Measurements on CdTe (F-43m) find a bulk modulus of 42 GPa (zincblende). Stillinger-Weber (force field) gives CdTe (cadmium telluride) a bulk modulus of 43 GPa.
r2SCAN+SOC predicts that an atomically thin sheet of Mo3TaSe8 (Cm, #8) (1 layer) has a N(E) within ~0.2 eV of EF of 0.337 states/eV per atom.
PBEsol gives a neutral vacant Cl site in FeAsCl (Pmn2_1, #31) (24-atom cell, from the pure elements) an energy of formation of 3.08 eV.
PBE+D3(BJ) gives a neutral F interstitial defect in MgO (magnesium oxide) (32-atom cell) a total magnetic moment per cell of 1 μB and a maximum local spin moment of 0.743 μB.
PBEsol predicts that a neutral vacant Se site in SnPbSe2 (R-3m, #166) (28-atom cell, from the pure elements) has an energy of formation of 2.14 eV.
PBE+D3 predicts that In2MgSb (Cm, #8) has a N(E) within ~0.2 eV of EF of 0.319 states/eV per atom and an avg. Fermi velocity vF of 8.117 10⁵ m/s.
PBE predicts that the (100) surface of La2Sb (I4/mmm) (9.3 Å film) has a surface formation energy of 0.78 J m⁻².
PBEsol predicts that Ti2CaSrO6 (I-42m, #121) has a calculated bandgap of 2.20 eV.